Task: estimate the ωB97M-V/SMD//B3LYP-D4 result for the aqueous cleavage of the Si-Si bond of Si(SiH3)F2-SiH3 (a cluster model of silicon) by OH⁻ (6 further explicit waters, etchant at 1 mol/L, associative path) (remark: this method missed its lab check; the change with temperature is unreliable; the vibrations don't confirm a saddle).
Answer: activation free energy at 80 °C (largest rise from the reactants or any earlier minimum) 41.2 kJ/mol and log₁₀(k_TST/s⁻¹) per bond (80 °C, [etchant] = 1 M) 6.8

Q: What does r2SCAN give for diffusion of interstitial B in MoN (Pnma) (kick-out ground state B_N, highest-energy saddle point of three-dimensional diffusion, 2 N nearest neighbours) (remark: rough, from a coarse k-mesh)?
A: The relaxation volume is 10.8 Å³.

Q: What does r2SCAN on r2SCAN+rVV10 geometries give for a C atom (in C5H7O2; bonded to 3 H and C; C-C 1.50 Å) of reacted acetylacetone (enol) (split into C5H7O2 (on Hf) and H (on O)) on hydroxylated monoclinic HfO2(-111), with 2.3 terminal OH, 2.3 bridging OH and 2.3 H2O per nm² (coverage 0.76 per nm²) (remark: other products may be lower)?
A: The Bader charge on C in the ground state is -0.06 e, the net Bader charge of the core-ionized carbon atom, core-hole charge included is -1.13 e and the ΔN_Bader of the adsorbate (core-hole state minus ground state, overestimates charge transfer) is 0.10.

Q: What does r2SCAN+rVV10 on rev-vdW-DF2 geometries give for an ordered monolayer of the amine C18H39N (R-NH2 → RNH2*, R = octadecyl) on bare rutile SnO2(110) (remark: not checked against measurements; sensitive to the slab's thickness; a small difference, which magnifies errors; at one density or more, not every molecule is bonded to the surface)?
A: The ΔE_rxn per additional molecule for a coverage change from 3.11 to 4.66 nm⁻² (exothermic if negative) is -1.7 eV.

Task: estimate the r2SCAN result for an O atom (bonded to 3 In; 3.87 Å from the defect) at interstitial H (charge -1; as H on metal; nearest metals In at 1.8 Å, In at 2.2 Å, In at 2.8 Å, In at 3.0 Å and In at 3.3 Å) in amorphous In-Zn-O with In:Zn = 5:1 (remark: not checked against measurements; a learned potential made the glass; the structure isn't a minimum in HSE06; usually not the lowest form at this charge; without the cell's charged background, about 0.2 eV higher per unit of positive charge; with the core hole its sign may differ).
Answer: initial-state O 1s core-level binding energy shift relative to the O average in the defect-free film -0.21 eV and initial-state chemical shift of the O 1s XPS binding energy from the same atom's defect-free value -0.12 eV

Q: What does r2SCAN give for Mn diffusion via vacancies in NbB₂ (P6/mmm) (occupying the Nb lattice site, associated with a missing Nb atom)?
A: The QB(Mn, TS) from Bader charge analysis is 0.75 e, the m_Mn at the TS is 2.85 Bohr magnetons, the relaxation volume at the saddle point is 0.0 Å³, the closest Mn-B contact in the saddle-point configuration is 2.20 Å and the closest Mn-Nb contact in the saddle-point configuration is 2.52 Å.

Q: What does HSE06 give for a vacancy of B beside O on N's site in free-standing monolayer h-BN (remark: not checked against measurements)?
A: The pairing energy (positive if bound) for neutral defects is 6.42 eV.

Task: estimate the r2SCAN+rVV10 result for a 2-atom Ta cluster on clean TiSi₂(001) in the C54 structure (most stable structure found, including reactions with the surface) (remark: this method missed its lab check; may include a change of the surface itself; it reacts with the surface, and a lower structure may well be missing; the thin slab distorts; the surface is metastable, as it has a lower form).
Answer: −E_form per atom of the adsorbed cluster, relative to isolated adatoms (positive = stable) -0.75 eV, energy per atom relative to the bulk metal -0.34 eV and average energy per atom needed to remove all atoms of the cluster from the surface to vacuum as free atoms 8.64 eV

Q: What does PBE0-D3(BJ) on r2SCAN+rVV10 geometries give for one Kr atom in glassy Al₂SiO₅ (at the minimum-energy site of one simulation cell, centre 2.47 Å from the closest atom of the guest-free glass, closest contact Kr···O = 2.85 Å) (remark: not checked against measurements; a learned potential made the glass; bonds of the glass change; counted from a lower form of the glass)?
A: The insertion energy (from the gas phase, negative when bound) is 1.04 eV.

Q: What does ωB97M-V with measured sublimation enthalpies give for the reaction Ru(acac)2(CO)2(g) + 11 CH3CH2OH(g) → Ru(s) + 11 CH3CHO(g) + 6 C2H4(g) + 6 H2O(g) (acac: acetylacetonate) (remark: this method missed its lab check)?
A: The heat of reaction at 298 K (ΔH) is 7.49 eV.

Q: What does RPBE give for diffusion of aluminum along the Σ3 (112)[11̄0] symmetrical tilt grain boundary in face-centered cubic iridium (remark: the same calculation in r2SCAN missed its lab check; may depend on the cell's width)?
A: The diffusion barrier of the Al interstitial or interstitialcy along [111̄] is 2.70 eV.

Task: estimate the HSE06 result for monoclinic (P21/c) Hf0.5Zr0.5O2 with Al on 6.25% of the cation sites and Cl on 3.12% of the anion sites (stress-free, one quasi-random Hf15Zr15Al2O62Cl2 cell) (remark: not checked against measurements).
Answer: tr(ε∞)/3 4.34